Simulation summary

- CrGeMnV(110) surface (F-43m), 6.1 Å thick: GGA-PBEsol (remark: doubtful) electron work function 4.7 eV